| Formula | Symmetry | Case | Functional | Remark | Net spin moment of the cell [μB] | Largest spin moment on one atom [μB] |
|---|---|---|---|---|---|---|
| ordered Si$_{1.5}$Ge$_{1.5}$N$_4$ | Pm, no. 6 | Se on the N site (site 2 of 8), doped with 6.25% selenium | r²SCAN | - | 1 | 0.252 |
| ordered GaSe$_{0.75}$S$_{0.25}$ | P3m1, no. 156 | Hg on the Ga site (site 1 of 4), 1 out of 16 | PBE+D3(BJ) | doubtful: the moment doesn't fit the electron count, so bands are partly filled on this k-mesh | 0.552 | 0.026 |
| titania(B) | - | N on the O site (site 3 of 4), doped with 6.25% nitrogen | BLYP | - | 1 | 0.762 |
| ordered In$_{0.5}$Al$_{1.5}$O$_3$ | R3, no. 146 | Pb on the In site, 1 out of 4 | rSCAN | - | 1 | 0.265 |
| monoclinic gallium(III) oxide | - | N on the O site (site 1 of 3), 1 out of 18 | r²SCAN+D3(BJ) | - | 1 | 0.646 |
| CuBiSCl$_2$ | Cmcm, no. 63 | Zr on the Bi site, doped with 25% zirconium | LDA | doubtful: the moment doesn't fit the electron count, so bands are partly filled on this k-mesh | 0.782 | 0.391 |
| LuKF4 | R-3m | neutral vacant Lu site (VLu), supercell of 24 atoms | GGA-PBEsol | - | 1.001 | 0.530 |
| CdHgS2 | P3m1 | neutral Hg vacancy (site 2 of 3), 36-atom cell | GGA-PBEsol | doubtful: the moment doesn't fit the electron count, so bands are partly filled on this k-mesh | 0.591 | 0.076 |
| ordered Mg$_{0.5}$Hg$_{0.25}$Zn$_{0.25}$O | Amm2, no. 38 | neutral Mg-site vacancy, supercell size: 32 atoms | r²SCAN+rVV10 | - | 2 | 0.333 |
| SnGeSb$_2$Te$_5$ | Cm, no. 8 | neutral Te-site vacancy (site 4 of 5), supercell size: 36 atoms | GGA-PBEsol | doubtful | 0.484 | 0.090 |
| TiSnS$_3$Se | P3m1, no. 156 | neutral Sn self-interstitial, supercell size: 24 atoms | LDA | doubtful | 0.441 | 0.087 |
| ordered SnS$_{1.75}$Se$_{0.25}$ | R3m, no. 160 | As on the S site (site 2 of 3), doped with 14.3% arsenic | LDA | doubtful | 0.001 | 0.000 |
| InGaO3 | R32 | neutral In vacancy, 40-atom cell | GGA-PBEsol | - | 3 | 0.407 |
| GeSi2O6 | C2 | Ga substituting for Ge, 1 in 4 | r²SCAN | - | 1 | 0.134 |
| ZrSiC$_2$ | R3m, no. 160 | neutral Si-site vacancy, supercell size: 28 atoms | r²SCAN | doubtful: the moment doesn't fit the electron count, so bands are partly filled on this k-mesh | 2.444 | 0.306 |
| BaSrTi2O6 | R3m | neutral Ti vacancy (site 1 of 2), 30-atom cell | AM05 | - | 3.997 | 0.603 |